Computed values

Crystal	Symmetry	Theory	Remark	top zone-centre optical mode [cm⁻¹]
SrZnGa	Imm2	DFT (PBEsol)	without LO-TO splitting	174
Co3PdNi3	I4mm	MACE-MPA-0 (machine-learned potential)	without LO-TO splitting	246
PbCd3S4	Cm	PET-OMAD-S (machine-learned potential)	without LO-TO splitting	308
Cu2PS4	I-42m	MACE-MPA-0 (machine-learned potential)	without LO-TO splitting	426
TiNi3Al4	I4/mmm	SevenNet-0 (machine-learned potential)	without LO-TO splitting	345
MoMnAs	F-43m	PET-OMat-S (machine-learned potential)	without LO-TO splitting	302
CsInBr3	R-3	MACE-MPA-0 (machine-learned potential)	without LO-TO splitting	146
Sn2PtS5Se	Cm	PET-MAD-S 1.6+D3(BJ) (machine-learned potential)	without LO-TO splitting	332
Ta2Nb	I4/mmm	MACE-MPA-0 (machine-learned potential)	without LO-TO splitting	166
Cs4TlCl5	I4	MACE-MPA-0 (machine-learned potential)	without LO-TO splitting	120
ScAuIn	P63/mmc	DFT (PBEsol)	without LO-TO splitting	224
Fe7Pt6	R-3m	MEAM (force field)	without LO-TO splitting	409
Ru5Co3	P3m1	PET-OMat-S (machine-learned potential)	without LO-TO splitting	264
Ta4RhCo	P4/mcc	PET-OMat-S (machine-learned potential)	without LO-TO splitting	322
BaAg2Sb2	P4/nmm	SevenNet-0 (machine-learned potential)	without LO-TO splitting	147
Cs2TeCl4I2	I4/mmm	DFT (PBEsol)	without LO-TO splitting	258